DFT (PBE) gives MnVFe2Co2Si2 (P-4m2, No. 115) a calculated density of 7.298 g/cm3, a mean nearest-neighbour distance of 2.423 Å, a mean V–neighbor distance (8 nearest neighbors) of 2.428 Å and a mean Mn–neighbor distance (8 nearest neighbors) of 2.446 Å.
DFT (PBEsol) predicts that Sn3GeO8 (Immm, No. 71) has a calculated density of 6.728 g/cm3, a mean nearest-neighbour distance of 1.969 Å, a cell length a of 6.257 Å, a cell parameter along the b axis of 6.617 Å, a cell parameter along the c axis of 6.638 Å and a mean Sn–neighbor distance (6 nearest neighbors) of 2.056 Å.
DFT (PBE) gives InGaSc2O6 (R3) a calculated density of 5.196 g/cm3, a mean nearest-neighbour distance of 2.043 Å, a cell length a of 5.345 Å, a cell parameter along the c axis of 14.35 Å and a mean Sc–neighbor distance (6 nearest neighbors) of 2.143 Å.
DFT-LDA gives wolframite-type ScTaO4 (P2/c) a calculated density of 7.083 g/cm3, a mean nearest-neighbour distance of 1.945 Å, a cell length a of 4.773 Å, a cell parameter along the b axis of 5.625 Å, a cell parameter along the c axis of 5.064 Å and an interaxial angle β in the conventional cell of 91.34 °.
r2SCAN meta-GGA gives In2Al4Ga2As5N3 (Pm, No. 6) a calculated density of 4.970 g/cm3, a mean nearest-neighbour distance of 2.134 Å, a cell length a of 6.248 Å, a cell parameter along the b axis of 3.711 Å, a cell parameter along the c axis of 12.88 Å and an interaxial angle β in the conventional cell of 90.16 °.
DFT (PBEsol) gives Zn2SeS (P2) a calculated density of 5.370 g/cm3, a mean nearest-neighbour distance of 2.378 Å, a cell length a of 6.654 Å, a cell parameter along the b axis of 3.841 Å, a cell parameter along the c axis of 8.776 Å and an interaxial angle β in the conventional cell of 90.01 °.
r2SCAN meta-GGA gives the barium strontium copper oxide BaSrCu4O4 (I-4m2, No. 119) a calculated density of 5.771 g/cm3, a mean nearest-neighbour distance of 1.976 Å, a cell length a of 5.610 Å, a cell parameter along the c axis of 9.932 Å, a mean Sr–neighbor distance (6 nearest neighbors) of 2.690 Å and a mean Ba–neighbor distance (6 nearest neighbors) of 2.742 Å.
DFT (PBE) predicts that CaZn3Pd2 (Cmmm) has a calculated density of 6.955 g/cm3, a mean nearest-neighbour distance of 2.674 Å, a cell length a of 5.629 Å, a cell parameter along the b axis of 9.155 Å, a cell parameter along the c axis of 4.161 Å and a mean Pd–neighbor distance (6 nearest neighbors) of 2.642 Å.